Within r²SCAN, Zn4CdSe5 (R3m, No. 160) (under biaxial strain of -0.75% in the (0001) plane) is found to have a lowest optical phonon frequency at Γ (imaginary shown as negative) of 30.37 cm^-1.